Formula & Symmetry & System & Method & Surface energy [J/m^2] \\
\hline
lanthanum aluminum germanide (LaAlGe$_{2}$) & Cmcm & (001) face, 11.8 Å thin film & PBEsol & 0.6 \\